## Ru$_{3}$NbSi$_{2}$ in P4/mmm, tetragonal, Ta substitutional on Nb, 1 in 4
HSE06 hybrid DFT results
density of electronic states g(E) within roughly 0.4 eV on either side of the Fermi level: 0.381 states/eV per atom

## Mg14CrGa in P-6m2, neutral H interstitial, 32-atom cell, from the pure elements
optB88-vdW results
remark: doubtful: it includes the strain energy of another functional's geometry
formation enthalpy: -0.15 eV

## PdRb$_{2}$H$_{4}$ in P4$_{2}$/mnm, tetragonal
PBEsol+DMFT results
calculated band gap: 3.39 eV

## Ga4S2SeTe in Pm
PET-OMat-S+D3(BJ) (machine-learned potential) results
ΔE$_{f}$: -0.55 eV atom⁻¹

## layered hexagonal MoMgN$_{2}$, Be substitutional on Mg, 1 in 8
r2SCAN meta-GGA results
ΔE$_{sub}$: 1.54 eV

## Pt$_{2}$CaGeSi(100) surface in P4/nmm, tetragonal, 12.7 Å film
HSE06 hybrid DFT results
WF: 4.04 eV

## MnRbP in P4/nmm, tetragonal
HSE12s results
magnetic moment per atom: 1.49 Bohr magnetons per atom

## Sc$_{4}$N$_{2}$Se$_{3}$(010) surface in C2/m, monoclinic, 5.5 Å film
HSE06 hybrid DFT results
mean nearest-neighbour distance: 2.226 angstrom
slab thickness d between the centres of the outermost atoms: 4.019 angstrom
shortest interatomic distance: 1.916 angstrom

## Cu3Au-type Pt$_{3}$V, Ag substitutional on Pt, 1 in 24
HSE06 hybrid DFT results
density of electronic states g(E) within roughly 0.4 eV on either side of the Fermi level: 0.458 states/eV per atom
spin polarization near the Fermi level: 25.20 %
total spin moment per cell: 12.04 μ_B
largest atomic spin magnetic moment: 1.901 μ_B

## A15 SnTa$_{3}$, vanadium substitutional on Ta, 1 in 24
r2SCAN meta-GGA results
ΔE$_{sub}$: 0.12 eV

## Ti4CrCN4 in R3m
PBEsol+DMFT results
largest long-lived d-shell local moment in the paramagnetic state: 2.450 μ_B
max. instantaneous d moment: 2.782 μ_B

## gamma-trititanium pentaoxide in C2/c, monoclinic
MVS results
remark: doubtful: the average over energy may be far from the value at the Fermi level itself, and can even change the other way
density of electronic states g(E) within roughly 0.4 eV on either side of the Fermi level: 0.693 states/eV per atom

## TaScMg$_{2}$O$_{6}$ in R3, rhombohedral, Ti substitutional on Sc, 1 in 4
HSE06 hybrid DFT results
remark: doubtful
calculated largest energy gap near the Fermi level: 3.230 eV
calculated energy separation between the highest filled and lowest empty states: 2.462 eV

## InIr$_{8}$(110) surface in I4/mmm, tetragonal, 11.6 Å film
WC results
remark: doubtful: it includes the strain energy of another functional's geometry
E$_{surf}$: 3.24 J m⁻²

## B$_{3}$N$_{2}$As in P3m1, trigonal, neutral B on the As site (site 1 of 2), 48-atom cell, from the pure elements
TM results
remark: doubtful: it includes the strain energy of another functional's geometry
formation enthalpy: -2.86 eV

## IrSr$_{2}$Ge(010) surface in Amm2, orthorhombic, 11.8 Å film
vdW-DF2 results
calculated band gap: 0.00 eV

## Sn$_{2}$Pd$_{6}$Si(10-10) surface in P-62m, hexagonal, 18.0 Å film
DFT (PBEsol) results
density of electronic states g(E) within roughly 0.2 eV on either side of the Fermi level: 0.273 states/eV per atom

## NbWS3Se in P3m1
DFT-LDA results
remark: doubtful: it includes the strain energy of another functional's geometry
ΔE$_{f}$: -1.01 eV atom⁻¹

## CoIrLaO$_{6}$ in P312, trigonal, neutral H in an interstitial position, 27-atom cell, from the pure elements
optB88-vdW results
remark: doubtful: it includes the strain energy of another functional's geometry
formation enthalpy: -0.72 eV

## Mo$_{3}$Ta in P4/nmm, tetragonal, Ti substitutional on Ta, 1 in 8
PET-OMat-S (machine-learned potential) results
ΔE$_{sub}$: -0.07 eV

## CsEuS2 in R-3m, (11-20) surface, 4.1 Å film
r2SCAN meta-GGA results
electron affinity (EA): 4.42 eV

## TiTaNb2N4 in P4mm, (110) surface, 8.6 Å film
r2SCAN meta-GGA results
density of electronic states g(E) within roughly 0.2 eV on either side of the Fermi level: 0.410 states/eV per atom

## SrZnGa2Sn in Imm2, (100) surface, 8.9 Å film
r2SCAN meta-GGA results
remark: doubtful
density of electronic states g(E) within roughly 0.2 eV on either side of the Fermi level: 0.334 states/eV per atom

## Al$_{2}$Ga$_{2}$N$_{3}$P in Cmm2, orthorhombic, neutral Al on the Ga site, 32-atom cell, from the pure elements
r2SCAN+D3(BJ) results
remark: doubtful: it includes the strain energy of another functional's geometry
formation enthalpy: -1.35 eV